First-principles data

formula & case & functional & remark & result \\
\hline
N_O near the SiO2/Al0.25Ga0.75N polar-face interfaces & 2.1 Å into the amorphous SiO2 from interface 2, the N face, (000-1), of Al0.25Ga0.75N against SiO2, at a site bonded to 1 Ga + 1 Si, Fermi level at the VBM of Al0.25Ga0.75N, against N2 molecules and O2 molecules & HISS & one site in one model; not checked against measurements & formation energy, charge state +2 2.19 eV; formation energy, charge state +1 3.37 eV; formation energy, charge state 0 5.20 eV; formation energy, charge state -1 7.72 eV \\
interstitial oxygen in amorphous indium gallium zinc oxide (In:Ga:Zn = 1:3:2) & where the defect of charge 0 is a peroxide species, first O coordinated to Ga at 1.92 Å and Zn at 2.12 Å, second to Ga at 1.89 Å and Zn at 2.00 Å, EF at the bottom of the conduction band, with respect to 1/2 O2 & DD-PBE0 & a learned potential made the glass; not checked against measurements, and a related check on crystals missed; one site in one model; includes a lasting rearrangement of the glass & formation energy of the defect in the -2 charge state -2.30 eV \\